Simulation summary

- orthorhombic Pt2Cu (0 0 1) surface (space group Cmcm, orthorhombic), 3.9 Å slab: MEAM (force field) surface formation energy 2.0 J m-2